Compound  Space group  Functional  Result
tetragonal RhCoTa₄  P4/mcc, tetragonal  r2SCAN meta-GGA  plasma frequency 3.01 eV; rms Fermi velocity 2.96 ×10⁵ m/s; resistivity times mean free path 16.9 ×10⁻¹⁶ Ω m²; lowest plasma frequency 2.80 eV; highest plasma frequency 3.38 eV; resistivity times mean free path along best axis 13.5 ×10⁻¹⁶ Ω m²
tetragonal Pt₅Pd₂Zr  I4/mmm, tetragonal  r2SCAN meta-GGA  mean Bader basin volume (Zr) 11.1 Å³; mean Bader basin volume (Pd) 14.7 Å³; mean Bader basin volume (Pt) 17.1 Å³